First-principles data

[PET-OMat-S (machine-learned potential)] ordered Hf0.25Ti0.75O2 (space group Cm, #8), +2% biaxial strain in the (001) plane, other dimensions held: energy relative to the unstrained cell = 10.94 meV/atom, mean in-plane stress, positive in tension = 6.695 GPa
[r2SCAN meta-GGA] Bi2Ca2S7 (space group Imma, #74), on the lattice of Sr2Bi2S7 (remark: doubtful): density of states within about 0.4 eV of the Fermi level = 0.228 states/eV per atom
[MACE-MPA-0 (machine-learned potential)] Nb4CoPt3Si4 (space group Pm): bulk modulus = 260 GPa
[HSE06 hybrid DFT] VTaZr2Ge2 (space group Immm, #71): bulk modulus = 163 GPa
[SevenNet-0 (machine-learned potential)] CoAgCu2 (space group Pmm2): bulk modulus = 120 GPa
[vdW-DF-C09] CrRuAs2 (space group Pmc21, #26), on the lattice of RuCrP2: density of states within about 0.2 eV of the Fermi level = 0.838 states/eV per atom
[MACE-MPA-0 (machine-learned potential)] GaNi5P (space group P4/mmm, #123), on the lattice of Pd5GaP: bulk modulus = 19 GPa
[PET-OMAD-S (machine-learned potential)] Al2NaLiSe4 (space group Pmm2, #25): energy relative to the I-42m order = -1.420 meV/atom
[HSE06 hybrid DFT] Al3Co4Nb2 (space group P-3m1, #164): density of states within about 0.2 eV of the Fermi level = 0.265 states/eV per atom, spin polarisation near the Fermi level = 43.91 %, largest spin moment on one atom = 1.837 μB
[r2SCAN+D3(BJ)] LaInSe3 (space group R3m): electron effective mass = 0.21 m_e
[TASK] IrAl8 (space group I4/mmm), -2.25% biaxial strain in the (110) plane, other dimensions held: density of states within about 0.2 eV of the Fermi level = 0.372 states/eV per atom
[DFT-LDA] Bi2Sr3Te6 (space group R-3m, #166): hole mass (harmonic mean over directions) = 0.792 m_e
[r2SCAN meta-GGA] CuGeO3 (space group R3c, #161): magnetic moment = 0.20 μB/atom
[HSE06 hybrid DFT] Ba3SrNb2O9 (space group P-3m1), -1.2% uniaxial strain along [11-20]: calculated smallest direct gap = 4.546 eV
[SevenNet-0 (machine-learned potential)] Y3Pt2In3 (space group P-62m): volume = 23.7 Å³/atom
[BEEF-vdW] Al2PtNiCo3Ti3 (space group Cm, #8): magnetic moment = 0.13 μB/atom